Formula, System, Functional, Zero-point energy [eV], Lowest harmonic wavenumber [cm-1], Highest harmonic wavenumber [cm-1]
gaseous TeBr(NH2), name: amidobromotellurium, ωB97X-D3(BJ), 0.737, 155, 3681